DFT (r2SCAN) run on BaHgGe2O6 (space group Pbcn, #60) finished: net magnetic moment = 0.00 μB/atom
r2SCAN+rVV10 run on NaLiHgGe (space group P21/m) finished: net magnetic moment = 0.00 μB/atom